Simulation summary

HSE06 ΔSCF on r2SCAN+rVV10 geometries predicts that a C atom (in C5H3F6O2; bonded to H and 2 C) of reacted hexafluoroacetylacetone (enol) (turned into C5H3F6O2 (with H from the slab, on Si)) on Si(111) surface with each outermost Si atom capped by one H atom (coverage 0.87 per nm²) (remark: its lab check passed, but had no case like this; other products may be lower) has a C 1s core-level binding energy (CLBE, from the surface's pre-adsorption vacuum level, aligned to one measured peak) of 289.49 eV.
RPBE ΔSCF on r2SCAN+rVV10 geometries predicts that a C atom (bonded to 3 H and C; 2.1 Å above the adsorbate-free surface's top heavy atom) of intact adsorbed acetylacetone (enol) on (2×2)-O_hcp/Ru(0001) at θ_O = 0.25 (coverage 0.99 per nm²) (remark: its lab check passed, but had no case like this) has a C 1s binding energy (referenced to the Fermi level, calibrated to one measured line) of 284.64 eV.
r2SCAN ΔSCF on r2SCAN+rVV10 geometries predicts that a C atom (bonded to 3 H and B; C-B 1.61 Å) of intact adsorbed BMe3 on amorphous Al2O3 with 7.2 OH groups/nm² (coverage 0.90 per nm²) (remark: its lab check passed, but had no case like this; one small patch, and a learned potential made the glass; the surface is metastable, as it has a lower form) has a C 1s core-level binding energy (CLBE, from the surface's pre-adsorption vacuum level, aligned to one measured peak) of 288.11 eV.
HSE06 ΔSCF on r2SCAN+rVV10 geometries gives a C atom (bonded to 3 H and N; one of 4 alike) of intact adsorbed Hf(NEtMe)4 on amorphous SiO2 with 4.1 OH groups/nm² (coverage 0.69 per nm²) (remark: its lab check passed, but had no case like this; one small patch, and a learned potential made the glass; the surface is metastable, as it has a lower form; at best metastable, as a reacted form is lower) a C 1s core-level binding energy (CLBE, from the surface's pre-adsorption vacuum level, aligned to one measured peak) of 290.88 eV.